First-principles data

| formula | symmetry | functional | occupation n_4s per Ga atom | barycentre of the filled part of the Ga 4s band referenced to the Fermi energy [eV] | occupation n_4p per Ga atom | barycentre of the filled part of the Ga 4p band referenced to the Fermi energy [eV] |
|---|---|---|---|---|---|---|
| La3CoGa10 | Pmmm | r²SCAN | 1.0 | -6.62 | 2.1 | -2.96 |